{"compound": "anion-substituted WZ ZnO ([S] = 2.08% of anions)", "system": "Zn₄₈O₄₇S cell at its equilibrium lattice parameters", "method": "PBEsol", "remark": "not checked against measurements", "longitudinal acoustic velocity along c (open circuit) [km s⁻¹]": 6.35}